Calculated properties

amorphous phase of In-Ga-Zn-O with 4:1:1 cation stoichiometry, O atom (neighbours Ga at 1.85 Å (which has 4 O), In at 2.10 Å (4 O), In at 2.49 Å (6 O)), pristine structure from quench run 7, 1 eV line broadening, absolute energy scale set by the measured peak of ZnO by LAK with a full core hole on r2SCAN geometries (remark: not checked against measurements; a learned potential made the glass) => O K-edge absorption cross section at the 1st of 3 peaks 1.12 Mb, peak absorption cross section at the oxygen K edge (2nd peak out of 3) 0.47 Mb, O K-edge XANES peak cross-section (peak 3 of 3) 0.35 Mb